Simulation summary

At the r2SCAN-D4//ωB97X-D3(BJ) level, gaseous Ti(OMe) (name: methoxotitanium) (remark: not checked against measurements; a ground state's spin is unsure) shows a vertical ionization potential of 6.20 eV, an adiabatic IE of 6.04 eV, an EA_v of 0.52 eV and an adiabatic electron affinity (AEA) of 0.56 eV. According to r2SCAN-D4//ωB97X-D3(BJ), gaseous InHFCl (name: chlorofluorohydridoindium) (remark: not checked against measurements) has a vertical ionization potential of 11.25 eV, an adiabatic IE of 10.90 eV, an EA_v of 0.45 eV, an adiabatic electron affinity (AEA) of 1.72 eV and an anion vertical detachment energy of 2.70 eV. At the PBE0-D3(BJ)//ωB97X-D3(BJ) level, gaseous Mo(allyl)3 (name: tris(allyl)molybdenum) (remark: not checked against measurements) shows a vertical ionization potential of 6.86 eV, an EA_v of 0.98 eV, an adiabatic electron affinity (AEA) of 1.29 eV and an anion vertical detachment energy of 1.75 eV. According to r2SCAN-D4//ωB97X-D3(BJ), gaseous RuI2(CO)2 (name: dicarbonyldiiodoruthenium) (remark: not checked against measurements) has a vertical ionization potential of 8.31 eV, an adiabatic IE of 8.37 eV and an adiabatic electron affinity (AEA) of 3.00 eV. According to r2SCAN-D4//ωB97X-D3(BJ), gaseous CuCl(SMe2) (name: chloro(dimethyl sulfide)copper) (remark: not checked against measurements; the double hybrid and the other functionals disagree) has a vertical ionization potential of 8.52 eV, an adiabatic IE of 8.50 eV, an adiabatic electron affinity EA_ad (anion undergoes rearrangement) of 1.36 eV and an E(neutral) − E(anion) at the rearranged anion geometry of 2.97 eV. At the r2SCAN-D4//ωB97X-D3(BJ) level, gaseous Mn(CO) (name: carbonylmanganese) (remark: not checked against measurements) shows a vertical ionization potential of 6.93 eV, an adiabatic electron affinity (AEA) of 0.98 eV and an anion vertical detachment energy of 0.76 eV. According to ωB97M-V//ωB97X-D3(BJ), gaseous GeHMe2 (name: hydridodimethylgermanium) (remark: not checked against measurements) has a vertical ionization potential of 7.62 eV, an adiabatic IE of 6.69 eV, an EA_v of 0.56 eV, an adiabatic electron affinity (AEA) of 1.27 eV and an anion vertical detachment energy of 1.78 eV. According to ωB97M-V//ωB97X-D3(BJ), gaseous Ir(NH3) (name: ammineiridium) (remark: not checked against measurements) has a vertical ionization potential of 6.72 eV, an adiabatic IE of 6.73 eV, an EA (adiabatic, anion made up of loosely associated fragments) of 0.70 eV and a negative-ion vertical detachment energy (ion made up of loosely held fragments) of 1.64 eV. At the PBE0-D3(BJ)//ωB97X-D3(BJ) level, gaseous SiF3(OH) (name: trifluoro(hydroxy)silane) (remark: not checked against measurements) shows a vertical ionization potential of 13.54 eV and an adiabatic IE of 12.66 eV. According to r2SCAN-D4//ωB97X-D3(BJ), gaseous Fe(CO)4 (name: tetracarbonyliron) (remark: not checked against measurements; a ground state's spin is unsure) has a vertical ionization potential of 8.56 eV and an adiabatic electron affinity (AEA) of 2.58 eV. According to ωB97M-V//ωB97X-D3(BJ), gaseous C2HF5 (name: pentafluoroethane) (remark: unsure, as CCSD(T) disagrees) has a vertical ionization potential of 13.32 eV. At the PBE0-D3(BJ)//ωB97X-D3(BJ) level, gaseous MoO2H2 (name: dihydridodioxomolybdenum) (remark: not checked against measurements) shows a vertical ionization potential of 11.80 eV, an IP_ad (cation rearranges during geometry optimization) of 8.49 eV, an EA_v of 1.78 eV, an adiabatic electron affinity (AEA) of 2.34 eV and an anion vertical detachment energy of 2.85 eV. According to PBE0-D3(BJ)//ωB97X-D3(BJ), gaseous Ru(NH3) (name: ammineruthenium) (remark: not checked against measurements; a ground state's spin is unsure) has a vertical ionization potential of 5.81 eV, an adiabatic IE of 5.67 eV, an EA_v of 0.43 eV and an EA (adiabatic, anion made up of loosely associated fragments) of 0.62 eV. According to ωB97M-V//ωB97X-D3(BJ), gaseous TiHCl3 (name: trichlorohydridotitanium) (remark: not checked against measurements) has a vertical ionization potential of 11.96 eV, an IP_ad (cation rearranges during geometry optimization) of 8.94 eV, an EA_v of 2.13 eV, an adiabatic electron affinity (AEA) of 2.70 eV and an anion vertical detachment energy of 3.14 eV. According to B2GP-PLYP-D3(BJ)//ωB97X-D3(BJ), gaseous GeCl2(NEt2) (name: dichloro(diethylamido)germanium) (remark: not checked against measurements) has a vertical ionization potential of 8.18 eV, an EA_v of 2.05 eV, an adiabatic electron affinity (AEA) of 2.97 eV and an anion vertical detachment energy of 3.78 eV. At the B2GP-PLYP-D3(BJ)//ωB97X-D3(BJ) level, gaseous SiMe2(OMe) (name: methoxodimethylsilicon) (remark: not checked against measurements) shows a vertical ionization potential of 7.18 eV, an adiabatic IE of 5.92 eV, an EA_v of 0.25 eV, an adiabatic electron affinity (AEA) of 0.86 eV and an anion vertical detachment energy of 1.47 eV.